Calculated properties

OFR2 predicts that Lu2NAs (space group R-3m) (remark: doubtful: it includes the strain energy of another functional's geometry) has an enthalpy of formation of -1.6 eV/atom.
revTPSS gives SnGeSeTe (space group R3m, #160) an enthalpy of formation of -0.3 eV/atom.
r2SCAN-L gives PdPtNi2Ge2 (space group P4mm, #99) (1/1 SL) (remark: doubtful: it includes the strain energy of another functional's geometry) an enthalpy of formation of -0.4 eV/atom.
PET-MAD-S 1.6 (machine-learned potential) predicts that InGaV2O8 (space group P2) (1 + 1 superlattice) has a frequency of the highest optical mode at Γ in the computed cell of 818.4 1/cm.